Calculations on Na3As-type Na$_3$Sb with mBJ yield a mean electron effective mass of 0.19 m_e.

With DFT (PBEsol), we obtain for MgZn3Se4 in P-43m a mean electron effective mass of 0.11 m_e.

With DFT (PBEsol), we obtain for InBPSb in R3m (-1.5% biaxial strain in the (0001) plane) (remark: doubtful: the gap is so narrow that the bands may be inverted) a mean electron effective mass of 0.31 m_e.

Calculations on trigonal CaZn$_2$As$_2$ in P-3m1, #164 (on the lattice of CaZn2P2) with revPBE yield a mean electron effective mass of 0.31 m_e.

Calculations on zuktamrurite (FeP$_2$) with DFT (PBE) yield a mean electron effective mass of 1.25 m_e.

With mBJ, we obtain for tetragonal ordered Sc$_{0.5}$Al$_{0.5}$N in P4/mmm, #123 (+3.6% uniaxial strain along [110], other dimensions held) a mean electron effective mass of 0.40 m_e.

Calculations on ceria (CeO$_2$) (-1.5% biaxial strain in the (001) plane) with WC (remark: doubtful) yield a mean electron effective mass of 3.14 m_e.

Calculations on zinc blende ZnSe with DFT (PBE) yield a mean electron effective mass of 0.09 m_e. Experiment gives it an electron mass of 0.16 m_e (cubic).

With DFT (PBE), we obtain for antifluorite Na$_2$O (-3% uniaxial strain along [001]) a mean electron effective mass of 0.33 m_e.

With optB88-vdW, we obtain for β-SiC (-1.6% uniaxial strain along [110]) a mean electron effective mass of 0.30 m_e. As measured, unstrained SiC (zincblende, F-43m) has an electron mass of 0.31 m_e.

Calculations on antifluorite Rb$_2$Te in Fm-3m, #225 with DFT (PBE) yield a mean electron effective mass of 0.30 m_e.

Calculations on tetragonal BeZnS$_2$ in P-4m2, #115 (-3.6% uniaxial strain along [001]) with DFT (PBEsol) yield a mean electron effective mass of 0.55 m_e.

Calculations on zinc blende InP in F-43m, #216 (+2% biaxial strain in the (111) plane) with r2SCAN meta-GGA yield a mean electron effective mass of 0.06 m_e. In experiments on unstrained InP (F-43m), the electron mass is 0.077 m_e (conductivity).

Calculations on zinc blende GaP (+1.5% biaxial strain in the (001) plane, other dimensions held) with DFT (PBE) (remark: doubtful: the k-points may have missed a band edge, or a crossing of bands) yield a mean electron effective mass of 0.32 m_e. In experiments on GaP (F-43m), the electron mass is 0.25 m_e (n-type, cyclotron mass, B along [100], pulsed-field cyclotron resonance).

With PBE+rVV10L, we obtain for rutile SnO2 in P42/mnm a mean electron effective mass of 0.18 m_e. In the lab, it shows an electron mass of 0.3 m_e (density-of-states).

With PBE+SOC, we obtain for fluorite-type HgF$_2$ (at 1.5 GPa) a mean electron effective mass of 0.28 m_e.